Formula; Symmetry; Case; Functional; Remark; Result
wurtzite aluminum nitride; -; complex formed by sulfur on the nitrogen site and germanium on the aluminum site, charge +1, spin 1/2, about Cs symmetry, nucleus: Al with 4 N at 1.87 to 1.90 Å, 3.21 Å from the atom with the most spin, mean of 2 alike; r²SCAN on HSE06 geometries; "this charge is never the stable one; the isotropic part lacks core polarization"; "isotropic ²⁷Al hyperfine coupling a 13.6 MHz; axial ²⁷Al hyperfine coupling b (A∥ = a + 2b) 1.42 MHz"
elementary step SiCl4* → SiCl3* + Cl* on the Si termination of Mo3Si(110) at 14.8 nm⁻² F precoverage; -; 1.35 nm² cell; r²SCAN+rVV10//rev-vdW-DF2; "the same calculation in rev-vdW-DF2 missed its lab check on clean surfaces' barriers; the surface itself rearranges; the layer rearranges into a higher form than its reference, and a lower one may exist; the layer has a lower arrangement that the search missed; the barrier may be too high, as the path starts above the reactants' lowest state; may include a further rebuilding of the surface; no saddle was found on the path"; energy of the proposed path's top above the separately adsorbed products 2.21 eV
α-cristobalite SiO2(101) with a single-silanol surface concentration of 4.9 × 10¹⁴ cm⁻²; -; "reaction Zn-O-H* + Sn(NMe2)4 → Zn-O-Sn(NMe2)3* + HNMe2 (next cycle's ligand exchange; following O-H* + ZnMe2 → O-ZnMe* + CH4 and then O-ZnMe* + H2O → O-Zn(OH)* + CH4; the grafted Zn is bonded to one O and one OH of the surface), 1.63 nm² cell"; transition-state theory on r²SCAN+rVV10; "this method missed its lab check on barriers; the barrier may be largely the molecule's release from another site; the products lie above the transition state"; "log10 of the rate constant of crossing the barrier in s⁻¹ (from the adsorbed state, 100 °C) 8.4; log10 of the rate constant of crossing the barrier in s⁻¹ (from the adsorbed state, 200 °C) 9.2; log10 of the rate constant of crossing the barrier in s⁻¹ (from the adsorbed state, 300 °C) 9.8; log10 of the rate constant of crossing the barrier in s⁻¹ (from the adsorbed state, 400 °C) 10.2"
AlCTi2; P6_3/mmc; helium in an interstitial position, most stable site, He next to 2 Ti and 3 Al; r²SCAN; -; "vibrational energy ħω of He in the fixed host (lowest of three modes) 42 meV; vibrational energy ħω of He in the fixed host (middle of three modes) 49 meV; vibrational energy ħω of He in the fixed host (highest of three modes) 49 meV"
gaseous ZnEt2(OH2); -; name: aquadiethylzinc; CCSD(T)//ωB97X-D3(BJ); not checked against measurements; "vertical ionization energy 8.31 eV; adiabatic ionization energy 7.63 eV"
4H-SiC(0001) surface with 1 ML OH (one per outermost Si atom); -; ordered monolayer of the aminosilane C10H17NSi (O-H* + R-SiMe2(NMe2) → O-SiMe2R* + HNMe2, R = phenyl), 2.44 molecules per nm², 1 per cell; optB88-vdW on rev-vdW-DF2 geometries; "not checked against measurements; on the hexagonally stacked one of this polytype's two terraces"; reaction energy per molecule (from the uncoated surface and the gas, negative if favourable) -0.26 eV
Ga-Zn-O in the amorphous phase (Ga:Zn at. ratio 1:1); -; "Ga atom (bonded to 4 O; to 5 O without the defect; 2.75 Å from the defect) at interstitial H (charge -1; as a hydroxyl; nearest metals Ga at 2.5 Å, Zn at 2.6 Å, Zn at 2.7 Å, Ga at 2.7 Å and Ga at 3.6 Å)"; r²SCAN; "such values missed their lab check; a learned potential made the glass; metals trap two of the electrons; includes a lasting rearrangement of the glass"; "quadrupole coupling C_Q of ⁷¹Ga -4.6 MHz; field-gradient asymmetry η 0.82"
SnO2 (amorphous); -; one Ar atom, at one cell's bottleneck, in a ring of 5 Sn and 5 O atoms, centred 1.59 Å from the nearest atom of the undisturbed glass, closest contact Ar to O 2.43 Å, at the transition state; r²SCAN+rVV10; "a learned potential made the glass; bonds of the glass change; a lower path may be missing"; "harmonic wavenumber of the guest with the glass held still (highest mode) 340 cm-1; harmonic wavenumber of the guest with the glass held still (2nd highest mode) 230 cm-1"
O-vacancy defect near the interface between Al2SiO5 and GaN(0001); -; 3.3 Å into the amorphous Al2SiO5 from interface 2, the N face, (000-1), of GaN against Al2SiO5, at a site bonded to 1 Al + 1 Si; HSE06; "one site in one model; a nearby site is lower; a lower state of another sort isn't counted; includes a wider rearrangement of the stack; a lower structure may be missing; this method missed its lab check; includes rebonding"; mass-weighted displacement ΔQ between the charge states (+2/0) 21.9 amu^½ Å
surface reaction BF(ads) → B(ads) + F(ads) on Ir(100); -; -; optB88-vdW//rev-vdW-DF2; the same calculation in rev-vdW-DF2 missed its lab check; activation barrier from the adsorbed reactant 1.96 eV
Rh(Me-amd)(CO)2/CH3CH2I/H2 thermal ALD process for Rh on Rh(111); -; doses: 10 Pa for 2 s then 100 Pa for 10 s then 100 Pa for 10 s, with 5 s purges, Me-amd: N,N'-dimethylacetamidinate; a mean-field microkinetic model on RPBE//rev-vdW-DF2 (worse than guessing on published processes); "this model missed its lab check; the model has no sink for the precursor's carbon, so any that stays limits growth; unlimited, CVD-like growth from an endless supply of gas, with solid C favoured; not yet steady"; net Rh growth per cycle (100 °C) 0.91 atoms/nm²
wurtzite GaN; P63mc; Li on Ga's site next to Sc on Ga's site, charge 0, spin 1, about Cs symmetry, nucleus: Sc with 4 N at 2.02 to 2.11 Å, part of the defect, 4.61 Å from the atom with the most spin; r²SCAN on HSE06 geometries; transition-metal guests' couplings missed their lab check; "isotropic ⁴⁵Sc hyperfine coupling a 2.60 MHz; axial ⁴⁵Sc hyperfine coupling b (A∥ = a + 2b) 1.99 MHz"